crystal & system & theory & remark & result \\
\hline
hydroxylated monoclinic HfO2(001), with 7.6 bridging OH per nm², then modified (OH replaced by Cl: 1.9 per nm²) & recoil ejection of HfCl from the surface, kick along the outward normal to the group HfCl as a whole, which has 5 Hf-O bonds to the surface and whose Hf lies 2.25 Å below the highest atom, 1.06 nm² cell at 0 K, one trajectory after a recoil of 20.37 eV, the departing fragment being the kicked atoms with any ligands that hung on them, less any that have broken away & r²SCAN molecular dynamics & may be off, as the trajectory didn't conserve energy well & rise of the departing fragment (at 119.05 fs) 3.52 Å; rise of the departing fragment (at 146.44 fs) 4.00 Å; rise of the departing fragment (at 177.94 fs) 4.50 Å; rise of the departing fragment (at 209.44 fs) 5.01 Å; rise of the departing fragment (at 237.94 fs) 5.50 Å; rise of the departing fragment (at 267.94 fs) 6.01 Å \\
reconstructed bare β-Si$_{3}$N$_{4}$(0001) & recoil ejection of Si from the surface, kick 50° from the outward normal at a random open azimuth to the Si atom, which has 3 Si-N bonds to the surface and lies 0.66 Å below the highest atom, 1.50 nm² cell at 0 K, one trajectory after a recoil of 22.33 eV, the departing fragment being the kicked atoms with any ligands that hung on them, less any that have broken away & r²SCAN molecular dynamics & - & rise of the departing fragment (at 60.52 fs) 3.54 Å; rise of the departing fragment (at 71.24 fs) 4.01 Å; rise of the departing fragment (at 99.06 fs) 4.50 Å \\